Computed values

Crystal, Functional, Remark, Result
single Cu adatom on a (1×1) Cu monolayer on Ru(0001), transition-state theory on RPBE with r²SCAN+rVV10's prefactor, "not checked against measurements; the added element's arrangement is assumed; only a scale, as the barrier is under 3 kT", site-to-site jump frequency per path along the easiest direction at 100 °C 1.8e+11 s⁻¹; site-to-site jump frequency per path along the easiest direction at 250 °C 3.8e+11 s⁻¹; site-to-site jump frequency per path along the easiest direction at 400 °C 5.6e+11 s⁻¹
a single Nb adatom on one layer of pseudomorphic Nb on Mo(110), transition-state theory on RPBE with r²SCAN+rVV10's prefactor, not checked against measurements; the added element's arrangement is assumed, site-to-site jump frequency per path along the easiest direction at 25 °C 7.5e+07 s⁻¹; site-to-site jump frequency per path along the easiest direction at 100 °C 5.7e+08 s⁻¹; site-to-site jump frequency per path along the easiest direction at 250 °C 5.8e+09 s⁻¹; site-to-site jump frequency per path along the easiest direction at 400 °C 2.1e+10 s⁻¹
isolated Rh adatom on a monolayer of Ir grown pseudomorphically on Rh(111), transition-state theory on RPBE with PBEsol's prefactor, not checked against measurements; the added element's arrangement is assumed, site-to-site jump frequency per path along the easiest direction at 25 °C 4.9e+08 s⁻¹; site-to-site jump frequency per path along the easiest direction at 100 °C 2.7e+09 s⁻¹; site-to-site jump frequency per path along the easiest direction at 250 °C 1.8e+10 s⁻¹; site-to-site jump frequency per path along the easiest direction at 400 °C 5.4e+10 s⁻¹
a single Rh adatom on Cu(100), transition-state theory on PBEsol with r²SCAN+rVV10's prefactor, the same calculation in r2SCAN+rVV10 missed its lab check on barriers, site-to-site jump frequency per path along the easiest direction at 25 °C 0.00015 s⁻¹; site-to-site jump frequency per path along the easiest direction at 100 °C 0.29 s⁻¹; site-to-site jump frequency per path along the easiest direction at 250 °C 1700 s⁻¹; site-to-site jump frequency per path along the easiest direction at 400 °C 210000 s⁻¹